[r²SCAN] Ru (P63/mmc), F-S pair (F off-centre on a vacant Ru site and S on Ru's site), 96-site supercell (remark: the two sharing one site, which wasn't tried, may be lower): pair separation r(F–S) for the most stable structure identified = 2.58 Å